Calculated properties

Calculations on Cs2CeI6 (P-3m1) with PET-OMat-S (machine-learned potential) (remark: without LO-TO splitting) yield a highest zone-center phonon of 155 cm⁻¹. Calculations on K3AlF6 (Fm-3m) (+2% biaxial strain in the (001) plane, other dimensions held) with r2SCAN meta-GGA yield a calculated smallest direct gap of 7.194 eV. With DFT (PBEsol), we obtain for potassium thallium iodide (KTlI2) (R-3m) (at 4 GPa) a volume of 35.4 Å³ per atom. Calculations on the Ta-W compound TaW7 (Cmmm) with HSE06 hybrid DFT yield a volume of 16.0 Å³ per atom. Calculations on FO4RbSe (P-1) (on the lattice of RbSO4F) with DFT (PBEsol) yield an electron effective mass of 2.47 electron masses. Calculations on Ge6Se8Sn (R-3) with r²SCAN+rVV10 yield a formation energy of -0.20 eV per atom. With HSE06 hybrid DFT, we obtain for hafnium titanium gold antimonide (Hf2Ti4AuSb) (Pm) a calculated band gap of 0.00 eV. Calculations on Br3S (Cm) with HSE06+D3 yield a calculated smallest direct gap of 2.319 eV. Calculations on hafnium zirconium nitride (Hf4ZrN4) (I4/m) (-1% biaxial strain in the (001) plane) with DFT (PBEsol) yield an energy relative to the unstrained cell of 3.711 meV/atom and a mean in-plane stress, positive in tension of -4.474 GPa. Calculations on the Cu-Zn-Sn compound Cu12Zn3Sn (P4/mmm) with r2SCAN meta-GGA (remark: doubtful: it includes the strain energy of another functional's geometry) yield a formation energy of -0.03 eV per atom. Calculations on F (R-3m) with vdW-DF2 (remark: doubtful) yield a hole mass (harmonic mean over directions) of 3.423 m_e. Calculations on the Co-Fe compound CoFe (P-3m1) with PBEsol+SOC yield a density of states within about 0.4 eV of the Fermi level of 0.824 states/eV per atom, a largest spin moment on one atom of 2.652 μB and a largest orbital moment on one atom, in size of 0.073 μB. As measured, Fe0.5Co0.5 (alloy) has an ordered moment of 2.9 μB (for Fe, neutron diffraction).